Calculated properties

DFT-r2SCAN gives trigonal thallium magnesium mercury fluoride (Tl$_{3}$MgHg$_{2}$F$_{9}$) [P$\bar{3}$m1, no. 164] a ΔH$_{f}$ of -2.17 eV per atom.